DFT results

crystal	symmetry	case	theory	remark	calculated band gap [eV]
Sc₂Hf₂CoIrCu₂	P4̄m2, no. 115	(100) in-plane biaxial strain of +3%	r2SCAN meta-GGA	-	0.00
Pb₂AlTaO₆	P4/mmm, no. 123	-	rMS-RPBEl	-	1.68
C11b Cr2Al	I4/mmm	+2% uniaxial strain along [100], other dimensions held	HSE06 hybrid DFT	-	0.00
Al2Ga3N3As2	C2	-	HLE17	-	1.29
In3Se	Imm2	on the lattice of In3Te	HSE06 hybrid DFT	-	0.00
ScCoGa₅	P4/mmm, no. 123	-	r2SCAN meta-GGA	-	0.00
TaCo₃Si₅	I4̄m2, no. 119	-	r2SCAN meta-GGA	-	0.00
Sr₃ScPt₄	P4/mmm, no. 123	-	HSE03	-	0.00
C₂₀H₁₆Br₂	P1̄, no. 2	P = 3 GPa	HSE06+D3	-	3.93
Ruddlesden–Popper Li₂SrNb₂O₇	I4/mmm, no. 139	-	r2SCAN meta-GGA	-	2.02
Li2PbSnS2Se2	C2	-	HSE06 hybrid DFT	-	2.60
Cu₂CdHfSe₄	Aem2, no. 39	-	SG4	doubtful: the gap is so narrow that the bands may be crossed or inverted	0.09